DFT results

## monoclinic Te$_{4}$Ti$_{2}$Zn [C2/m, no. 12]
PET-OMat-S (machine-learned potential) results
arithmetic mean of the Voigt and Reuss shear moduli: 22.25 GPa
Young's modulus (Voigt–Reuss–Hill average): 57.11 GPa
ν$_{VRH}$: 0.283
polycrystalline longitudinal elastic wave velocity v$_{l}$: 3.409 km/s
transverse elastic wave velocity in the polycrystal: 1.875 km/s
Debye temperature Θ$_{D}$ from the average sound velocity: 212.3 K